DFT results

near-interface V_Si at SiO2/4H-SiC(11-20), 3-C, 1-O bonded site in 4H-SiC, 0.7 Å from interface 2; r2SCAN meta-GGA (remark: one site in one model; the defect moves or rebonds away from this site; includes a wider rearrangement of the stack; its rebonding leaves an atom further out short of a bond; a broken-symmetry spin state; the same calculation in HSE06 missed its lab check); effective electron correlation energy, U_eff, of the defect in charge state 0: -0.93 eV; effective electron correlation energy, U_eff, of the defect in charge state -1: 1.00 eV
zircon-type ZrSiO4, La–La defect pair (La_Zr–La_Zr), charge +2, spin 2, about C2 symmetry, nucleus: Zr with 8 O at 2.05 to 2.30 Å, 2.11 Å from the atom with the most spin, mean of 2 alike; PBEsol on HSE06 geometries (remark: the defect's images may have set the spin's place; the isotropic part lacks core polarization); ⁹¹Zr dipolar hyperfine term T (A∥ = a_iso + 2T): 0.12 MHz
otherwise bare InN(10-10), reaction In(CH3)2* + H* → InCH3* + CH4(g) (elimination from an adsorbed fragment; the group's CH3 leaves with the other site's H) at two bonded surface atoms (In-H and N-In(CH3)2), surface cell area 1.61 nm²; r2SCAN+rVV10 (remark: not checked against measurements; the surface rearranged as it relaxed); desorption energy E_des (gaseous product): 0.27 eV
the aqueous cleavage of the Si-O bond of SiF3-OSi(OH)3 (a cluster model of SiO2) by H3PO4, 2 further explicit waters, etchant at 1 mol/L, associative path; LC-ωPBE-D3(BJ)/SMD//B3LYP-D4 (remark: this method missed its lab check; the change with temperature is unreliable; a lower path may exist); lg(k/s⁻¹) per bond from Eyring theory at 80 °C and c(etchant) = 1 mol/L: 4.9; lg(k/s⁻¹) per bond from Eyring theory at 160 °C and c(etchant) = 1 mol/L: 4.2